DFT results

crystal  case  functional  remark  result
InGaZnO₄ (amorphous)  O atom (bonded to 2 In, 1 Ga and 1 Zn at 1.87 to 2.24 Å), quenched sample no. 2, free of defects  HSE06 on r²SCAN geometries  such values missed their lab check; a learned potential made the glass  ¹⁷O quadrupole coupling constant (C_Q) 2.34 MHz
amorphous mixed oxide of indium, gallium and zinc in the atomic proportions 1:1:4  O atom (bonded to 1 Ga and 3 Zn at 1.92 to 2.24 Å), quenched sample no. 1, free of defects  LAK on r²SCAN geometries  such values missed their lab check; a learned potential made the glass  ¹⁷O quadrupole coupling constant (C_Q) 1.72 MHz
amorphous In-Ga oxide (In:Ga = 1:5)  O atom (neighbours Ga at 1.81 Å (which has 4 O), Ga at 1.97 Å (5 O), In at 2.10 Å (5 O); 2.43 Å from the defect) at interstitial H (charge -1; as H on metal; nearest metals Ga at 1.5 Å, Ga at 2.5 Å, In at 2.5 Å, Ga at 3.0 Å and Ga at 3.2 Å)  LAK on r²SCAN geometries  such values missed their lab check; a learned potential made the glass; usually not the lowest form at this charge; includes a lasting rearrangement of the glass; the sign means little, as η is near 1  ¹⁷O quadrupole coupling constant (C_Q) 4.47 MHz; quadrupolar asymmetry 0.97
amorphous Ga-Zn oxide (Ga:Zn = 1:5)  O atom (of a hydroxyl; neighbours Ga at 1.92 Å (which has 4 O), Zn at 2.01 Å (4 O); H at 0.985 Å; 0.99 Å from the defect) at interstitial H (charge -1; as a hydroxyl; nearest metals Ga at 2.4 Å, Zn at 2.5 Å, Zn at 2.5 Å, Zn at 2.6 Å and Zn at 3.0 Å)  HSE06 on r²SCAN geometries  such values missed their lab check; a learned potential made the glass; it may ionize in a larger cell; metals trap two of the electrons, and in HSE06 such forms are almost never as stable as charge +1; includes a lasting rearrangement of the glass  ¹⁷O quadrupole coupling constant (C_Q) -5.20 MHz; quadrupolar asymmetry 0.67
In₂O₃ (amorphous)  O atom (bonded to 3 In; 3.90 Å from the defect) at interstitial H (charge -1; as H on metal; nearest metals In at 1.7 Å, In at 2.0 Å, In at 3.0 Å, In at 3.1 Å and In at 3.1 Å)  HSE06 on r²SCAN geometries  such values missed their lab check; a learned potential made the glass; usually not the lowest form at this charge; includes a lasting rearrangement of the glass  ¹⁷O quadrupole coupling constant (C_Q) 5.28 MHz
amorphous mixed oxide of indium, gallium and zinc in the atomic proportions 2:3:1  O atom (bonded to 2 Ga and 2 Zn; 2.73 Å from the defect) at interstitial H (charge -1; as H on metal; nearest metals Zn at 1.6 Å, Ga at 2.6 Å, Ga at 2.7 Å, Ga at 3.1 Å and Ga at 3.1 Å)  r²SCAN  such values missed their lab check; a learned potential made the glass; usually not the lowest form at this charge  ¹⁷O quadrupole coupling constant (C_Q) -3.11 MHz; quadrupolar asymmetry 0.49
amorphous mixed oxide of indium, gallium and zinc in the atomic proportions 5:1:6  O atom (bonded to 2 In and 2 Zn; 3.70 Å from the defect) at interstitial H (charge +1; as a hydroxyl; nearest metals In at 2.6 Å, In at 2.6 Å, In at 2.7 Å, In at 2.8 Å and Zn at 3.5 Å)  LAK on r²SCAN geometries  such values missed their lab check; a learned potential made the glass; includes a lasting rearrangement of the glass  ¹⁷O quadrupole coupling constant (C_Q) -1.59 MHz
Ga₂O₃ (amorphous)  O atom (bonded to 3 Ga; 3.78 Å from the defect) at an O vacancy holding one H (charge +1; as H on metal; the missing O was bonded to 3 Ga; nearest metals Ga at 1.8 Å, Ga at 2.0 Å, Ga at 2.3 Å, Ga at 3.1 Å and Ga at 3.2 Å)  LAK on r²SCAN geometries  such values missed their lab check; a learned potential made the glass  ¹⁷O quadrupole coupling constant (C_Q) 5.94 MHz